First-principles data

formula; space group; system; functional; remark; result; experimental value
rhombohedral LaPtPdIn; No. 160; (11-20)-oriented surface, thickness t = 9.2 Å; HSE12s+SOC; -; D(E) averaged from about 0.2 eV below to about 0.2 eV above E_F 0.524 states/eV per atom; -
thortveitite-type indium germanate; -; Se substituting for Ge, site fraction 1/8; GW (G₀W₀@r²SCAN); -; "computed widest gap in the density of states around E_F 2.583 eV; computed highest occupied to lowest unoccupied eigenvalue gap 2.583 eV"; undoped In2Ge2O7 (C2/m): band gap = 4.43 eV
orthorhombic InAl3PAs3; No. 25; neutral As on the P site, 32-atom supercell, referenced to the pure elements; r²SCAN+D3(BJ); doubtful: it includes the strain energy of another functional's geometry; formation energy 0.1 eV; -
orthorhombic Al3GaB8; No. 69; -; HSE; -; computed band-gap energy 0.0 eV; -
orthorhombic lutetium scandate (LuScO3); No. 62; -; HSE; -; computed band-gap energy 6.5 eV; -
tetragonal iron disilicide (FeSi2); No. 123; -; BEEF-vdW; -; D(E) averaged from about 0.4 eV below to about 0.4 eV above E_F 0.429 states/eV per atom; -
rhombohedral Ti3Ni4; No. 148; -; WC; -; D(E) averaged from about 0.4 eV below to about 0.4 eV above E_F 0.895 states/eV per atom; -
Ta2Mo2SSe7; Pm; -; mBEEF; -; D(E) averaged from about 0.4 eV below to about 0.4 eV above E_F 0.493 states/eV per atom; -